According to HSE06, tetragonal RbLaCu₂F₈ (I422, No. 97) has a calculated E_g of 5.46 eV.

According to r2SCAN, tetragonal Ba₂Ag₄In₃Ga (P4̄m2, No. 115) has a calculated E_g of 0.00 eV.

At the r2SCAN level, orthorhombic Au₂PbP₂ (Cmcm, No. 63) shows a calculated E_g of 0.00 eV.

At the r²SCAN+rVV10 level, rhombohedral RbTlAl₂Cl₈ (R3̄, No. 148) shows a calculated E_g of 5.25 eV.